1. amorphous In-Zn oxide (In:Zn = 2:1), In atom (bonded to 6 O; 3.28 Å from the defect) at an O vacancy holding two H (charge +2; as one H on metal and a hydroxyl; the missing O was bonded to 4 In; nearest metals In at 1.9 Å, In at 2.4 Å, In at 2.5 Å, In at 2.9 Å and Zn at 3.5 Å): LAK on r²SCAN geometries (remark: such values missed their lab check, which had only other elements; a learned potential made the glass) nuclear quadrupole interaction constant C_Q(¹¹⁵In) -336 MHz
2. bare C54-TiSi2(001), surface Ti atom (bonded to 7 Si, and to N of the adsorbate; 0.1 Å above the adsorbate-free surface's top heavy atom) beside reacted Ti(NEtMe)4 (split into C9H24N3Ti (on Si and Ti) and C3H8N (on Ti)), coverage 0.64 per nm²: PBEsol ΔSCF on r²SCAN+rVV10 geometries (remark: its lab check passed, but had no case like this; the thin slab distorts; the surface is metastable, as it has a lower form; its calibration, in a metal, may not carry over; other products may be lower) Ti 2p3/2 binding energy (referenced to the Fermi level, calibrated to one measured line) 453.90 eV
3. sinoite (disilicon dinitride oxide), Al-P pair (Al_{Si}–P_{Si}), charge +1, spin 1/2, about C1 symmetry, nucleus: P with 1 O at 1.52 Å and 3 N at 1.64 to 1.65 Å, part of the defect, 4.05 Å from the atom with the most spin: r²SCAN on HSE06 geometries net spin within the atom's Voronoi cell 0.000 electrons
4. WBr5* dissociation into WBr4* and Br* on the Si-terminated (112) surface of tetragonal WSi2 with 5.6 preadsorbed I atoms per nm², surface cell area 1.24 nm²: rev-vdW-DF2 (remark: this method missed its lab check on clean surfaces' barriers; the surface itself rearranges; the layer has a lower arrangement that the search missed; the layer rearranges into a higher form than its reference, and a lower one may exist; may include a further rebuilding of the surface) Ea from the adsorbed reactant 0.45 eV
5. second intermediate in the aqueous cleavage of the Si-Ge bond of Si(OH)2-Ge on an edge of a ten-atom cage cut from silicon and capped with H, as on a (100) face, with Si elsewhere (a cluster model of SiGe) by HF, 3 further explicit waters, etchant at 1 mol/L, associative path; at this point: with the bond broken and a new group on the center: B3LYP-D4/C-PCM Si–Ge distance to the leaving group 4.248 Å, Si–F bond distance (new bond) 1.623 Å, angle subtended at the central atom by the added group and the leaving group 98 deg
6. amorphous In-Zn oxide (In:Zn = 1:1), O atom (neighbours Zn at 1.93 Å (which has 3 O), Zn at 1.93 Å (4 O), Zn at 1.99 Å (4 O), Zn at 2.17 Å (4 O); 3.57 Å from the defect) at an O vacancy holding one H (charge 0; as H on metal; the missing O was bonded to 1 In and 2 Zn; nearest metals Zn at 1.6 Å, In at 2.1 Å, Zn at 2.3 Å, In at 2.9 Å and Zn at 3.4 Å): HSE06 on r²SCAN geometries (remark: a learned potential made the glass; this form is never the stable one in HSE06) local s spin magnetization inside the PAW sphere 0.005 electrons, p spin population ρp inside the atom's PAW sphere 0.071 electrons
7. ZnSnO3 in non-crystalline form, reaction Sn-O + NH3 → Sn-NH2 + H-O of one molecule with one Sn-O bond, one representative site: d(Sn–O) = 2.06 Å, attacked Sn neighbors 6 O, leaving O neighbors 2 Zn + 2 Sn, ∠Sn–O–X = 91°, 98°, 104° from this bond: r²SCAN+rVV10 (remark: barely checked against measurements; a learned potential made the glass; other bonds change too; probably about 0.2 eV too low, to judge by coupled cluster on molecules; the search is unsure in glasses with a metal; the attacked bond doesn't fully break; includes a lasting rearrangement of the glass) energy of the activated complex relative to the free gas and the bare glass 2.05 eV
8. Sn_2/β-Si3N4(10-10), NH2 density 4.5 nm⁻², NH density 4.5 nm⁻², before reaction with the surface: rev-vdW-DF2 (remark: the same calculation in r2SCAN+rVV10 missed its lab check; may include a change of the surface itself) heaped or upright minus flat-lying energy difference 0.71 eV
9. alpha-aluminium oxide, Y-vacancy pair (Y_{Al}–V_{O}), spin state with total moment 0 μB for defect charge +2 and 1 μB for defect charge +1, metastable form of the defect at charge +1: r2SCAN (remark: such values missed their lab check) luminescence band width at 0 K for capture of an electron by the defect with charge +2 0.74 eV, PL FWHM (0 K, hole capture, initial charge +1) 0.74 eV
10. HfZrO4 [Pc], Ga on Hf's site next to N on O's site, polar orthorhombic phase, Hf and Zr in alternate (001) planes, charge +3, at a 3-fold site of O, C1 symmetry, local vibrational mode: the 2nd highest of 2 found about its light atoms, an asymmetric O-N-O stretch: PBEsol at r²SCAN's lattice (remark: its lab check passed, but had no case like this; further local modes may be missing) wave number within the harmonic approximation 995 cm-1
11. amorphous ternary oxide containing indium and gallium in a mole ratio of 1 to 5, O atom (bonded to 2 In and 1 Ga; 3.44 Å from the defect) at an O vacancy holding two H (charge +2; as one H on metal and a hydroxyl; the missing O was bonded to 3 Ga; nearest metals Ga at 1.8 Å, Ga at 2.1 Å, Ga at 2.1 Å, Ga at 3.1 Å and Ga at 3.6 Å): HSE06 on r²SCAN geometries (remark: such values missed their lab check; a learned potential made the glass) ¹⁷O quadrupole coupling constant (C_Q) 5.89 MHz
12. zinc telluride [F-43m], Al-H pair (Al_{Zn}–H_{i}), charge 0, C3v symmetry, local vibrational mode: the highest of 3, mainly a stretch of Al-H: RPBE at r²SCAN's lattice harmonic mode frequency ω (64-site supercell, Brillouin zone sampled at one point) 1713 cm-1
13. zinc-blende GaP [F-43m], Te on P's site next to interstitial H, charge +1, spin 1/2, about Cs symmetry: PBEsol on HSE06 geometries (remark: this charge is never the stable one) N↑ − N↓ summed over all Ga atoms 0.45 electrons, N↑ − N↓ summed over all H atoms 0.18 electrons, N↑ − N↓ summed over all P atoms 0.37 electrons, N↑ − N↓ summed over all Te atoms 0.01 electrons
14. In-Ga-Zn oxide (amorphous, 10:1:1 metal atomic ratio), Zn atom (bonded to 4 O; 3.68 Å from the defect) at an O vacancy holding one H (charge +1; as H on metal; the missing O was bonded to 4 In; nearest metals In at 2.1 Å, In at 2.1 Å, In at 2.5 Å, In at 2.9 Å and Zn at 3.7 Å): r2SCAN (remark: such values missed their lab check; a learned potential made the glass) ⁶⁷Zn NQCC (C_Q) -16.3 MHz, ηQ 0.79
15. amorphous SiOCN containing 11 atomic percent hydrogen (modeled as Si40O40N18C10H14), reaction Si-O + HBr → Si-Br + H-O of one molecule with one Si-O bond, single typical site: bond length 1.64 Å, Si under attack with 2 O and 2 C neighbors, departing O with 2 Si neighbors and a bond angle of 120°: r²SCAN+rVV10 (remark: barely checked against measurements; the glass is a bond-switching model; probably about 0.2 eV too low, to judge by coupled cluster on molecules; a higher saddle may lie on the way) energy of the activated complex relative to the free gas and the bare glass 2.05 eV, ΔE‡ relative to the molecule's lowest minimum beside the bond 1.17 eV
16. bcc columbium, Ru–vacancy pair (Ru_{Nb}–V_{Nb}), at the lowest point of the migration energy curve: PBEsol (remark: this method missed its lab check) P_min, lowest principal value of the elastic dipole tensor Pij (P > 0 for expansion) -15.0 eV, middle principal value of the elastic dipole tensor Pij (positive = expands the crystal) -15.0 eV, P1 (elastic dipole principal values ordered P1 ≥ P2 ≥ P3, positive for dilatation of the crystal) -13.9 eV
17. the aqueous cleavage of the In-O bond of In(OH)2(H2O)-OIn(OH)2(H2O) (a cluster model of In2O3) by acid hydrolysis with H3O⁺, 3 further explicit waters, etchant at 1 mol/L, hydrolysis: PBE0-D3(BJ)/SMD//B3LYP-D4 (remark: this method missed its lab check; the metal has fewer neighbors than in many solids, so may react far more easily than its film; the metal may hold too few waters; ωB97M-V's barriers on metals are below measured ones; forms with a further bridge, which can be much lower, were left out) Δ‡G at 25 °C (greatest increase from the reactants or any preceding local minimum) 46.9 kJ/mol, log10(k_Eyring/s⁻¹) per bond at 25 °C with 1 mol/L etchant 4.6
18. amorphous InGaZnO4 with 6.9 OH/nm², band of the O-H stretch of hydrogen-bonded OH bonded to Ga and In (the higher in wavenumber of 2 such; one mode per cell) at the reacting site before the step O-H* + O-SiH2(NEt2)* → (O)2SiH2* + HNEt2 (earlier: SiH2(NEt2)2 binds at O-H and loses NEt2 as HNEt2), cell area 1.2 nm²: PBEsol (remark: not checked against measurements; one small patch, and a learned potential made the glass) integrated IR absorption intensity per cell, polarised along the surface normal 11 km/mol
19. ruthenium monosilicide [Pm-3m], under [210] uniaxial tensile stress: RPBE (remark: past the first instability in r2SCAN) true tensile stress σ at ε = 7.5% 17.5 GPa, true tensile stress σ at ε = 10% 21.3 GPa, true tensile stress σ at ε = 12.5% 23.6 GPa, true tensile stress σ at ε = 15% 24.9 GPa, true tensile stress σ at ε = 17.5% 25.4 GPa, true tensile stress σ at ε = 20% 24.6 GPa
20. diffusion of the interstitial F along the coincidence interface of Al3Sc(111) with Ti-terminated TiN(111), periodic interface cell with 1:4 surface cells, 0° between the lattices, TiN strain -3.4% × -3.4%: RPBE (remark: the same calculation in r2SCAN missed its lab check; an idealized interface) migration barrier Em, [10-1] direction 0.58 eV, migration barrier Em, [-12-1] direction 0.58 eV, migration barrier along the easiest direction, referenced to bulk 0.09 eV, migration barrier in the easiest direction minus the bulk's, plus the segregation energy -0.34 eV
21. clean (110) surface of molybdenum, band of the wag of CH2 bonded to C and three Mo (one mode per cell) at the reacting site before the step Et* + H* → C2H6 (earlier: C2H6 dissociates at a bond to H), cell area 1.1 nm²: rev-vdW-DF2 (remark: not checked against measurements) integrated IR absorption intensity per cell, polarised along the surface normal 1.7 km/mol
22. ferroelectric lithium metatantalate [R3c], interstitial C, using elemental reference phases for the atomic chemical potentials: rev-vdW-DF2 with HSE06 band edges (remark: a lower state may be missing; not checked against measurements) E_form (EF at midgap) 0.78 eV
23. (2×1)-reconstructed Ge(100) surface with one OH/H pair on every dimer and all OH on the same side of the row, etch step (*Ge)2(*GeH)Ge(OH) + HCl(g) → (*Ge)2(*GeH)GeCl + H2O(g) (HCl replacing OH), at the Ge whose 1.80 Å bond ruptures, initially bound to O at 1.80 Å and to Ge at 2.44, 2.45 and 2.52 Å, lateral cell area 1.28 nm²: HSE06-D3(BJ)//r²SCAN+rVV10 with a CCSD(T) cluster correction (remark: not checked against measurements; a proton is already shared or passed in the adsorbed state) adsorption energy of the pre-reaction complex (negative if exothermic) -0.56 eV
24. single Ga atom on free-standing monolayer 1H-TaS2 with one S of the top layer substituted by O, adsorption from the upper side, 48 sheet atoms per supercell: rev-vdW-DF2 WF, atom side 5.68 eV
25. clean (0001) surface of ruthenium, surface Ru atom (bonded to 9 Ru, and to 2 C of the adsorbate; 0.1 Å above the adsorbate-free surface's top heavy atom; one of 2 alike) beside intact adsorbed HfCp2Cl2, at a coverage of 0.99/nm²: PBEsol ΔSCF on r²SCAN+rVV10 geometries (remark: its lab check passed, but had no case like this; partly dissociated, with a bond stretched by over 18%) Ru 3d5/2 binding energy (referenced to the Fermi level, calibrated to one measured line) 279.75 eV, binding energy offset of the ruthenium 3d5/2 photoemission peak from the substrate's own peak -0.25 eV
26. free-standing HfO2 slab (parent phase: polar orthorhombic Pca21, orientation: (111), cation layers: 10), c-axis polarization, 45 Å² cell, 4 H2O added to each surface, 1 H⁺ relocated from the positively poled to the negatively poled surface: r²SCAN+rVV10 (remark: not checked against measurements) cation layer 7–8 spacing (numbering from the +P face) 2.940 Å, cation layer 8–9 spacing (numbering from the +P face) 2.938 Å, cation layer 9–10 spacing (numbering from the +P face) 2.930 Å
27. In-Ga-Zn oxide (amorphous, 3:2:1 metal atomic ratio), O atom (bonded to 3 In and 1 Zn; 3.98 Å from the defect) at interstitial H (charge -1; as H on metal; nearest metals In at 1.9 Å, In at 2.2 Å, In at 2.7 Å, In at 2.8 Å and Ga at 2.9 Å): r2SCAN (remark: not checked against measurements; a learned potential made the glass; usually not the lowest form at this charge; without the cell's charged background, about 0.2 eV higher per unit of positive charge; with the core hole its sign may differ) O 1s BE shift (initial state only) vs. mean O BE of the defect-free film -0.12 eV, initial-state contribution to the O 1s binding energy shift, referenced to the same atom with no defect present -0.26 eV
28. aqueous species Ga(C5H8NO2)(H2O)4²⁺, octahedral, singlet, ligand bound by 1 amine N and 1 carboxyl O; ligand, in any protonation state: L-prolinate: ωB97M-V/SMD//B3LYP-D4 with no outer waters Wiberg bond index between Ga and the carboxyl O of the ligand 0.49, Wiberg bond order of the Ga–N(amine) bond 0.45, lowest Ga–H2O bond order (Wiberg) 0.37, largest Wiberg index between gallium and any aqua ligand 0.39
29. short-circuited Ru(0001)/HfO2(111)/Ru(0001) capacitor with a polar Pca2_1 film, 6 cation planes thick, hcp Ru strained to fit the film, abrupt single-domain model, polarization counted from cubic fluorite, with 1/2 O added and 1/2 H added for each outermost cation at its top interface, polarized away from the top interface, at the interface that the polarization points toward: r²SCAN+rVV10 (remark: not checked against measurements) O(film)–Ru(electrode) contacts per unit interface area 6.7 per nm², minimum O(film)–Ru(electrode) interatomic distance d_min 2.05 Å, avg. contact length, film O to electrode Ru 2.10 Å, Hf(film)–Ru(electrode) contacts per unit interface area 31.2 per nm², minimum Hf(film)–Ru(electrode) interatomic distance d_min 2.98 Å, avg. contact length, film Hf to electrode Ru 3.36 Å
30. amorphous ternary oxide containing indium and zinc in a mole ratio of 1 to 5, Zn atom (bonded to 4 O; 3.94 Å from the defect) at an O vacancy holding one H (charge +1; as H on metal; the missing O was bonded to 4 Zn; nearest metals Zn at 1.9 Å, Zn at 2.0 Å, Zn at 2.2 Å, Zn at 2.3 Å and Zn at 2.7 Å): r2SCAN (remark: such values missed their lab check; a learned potential made the glass) ⁶⁷Zn NQCC (C_Q) 20.5 MHz, ηQ 0.89
31. the reaction H2O2* → 2 OH* on Ir(111) precovered with 1.9 (EtCp) per nm², 1.61 nm² cell: optB88-vdW//rev-vdW-DF2 (remark: not checked against measurements) ΔrE for separately adsorbed species -2.48 eV
32. m-ZrO2 (-111) slab in vacuum (P21/c, 6 cation layers), 2 Zr of the outermost cation layer replaced by In, with 1 O vacancy, per 44 Å² cell, no adsorbates: PBEsol on r²SCAN+rVV10 geometries (remark: the same calculation in r2SCAN+rVV10 missed its lab check) E(In at site) − E(In at mid-film), negative if favorable -0.830 eV per In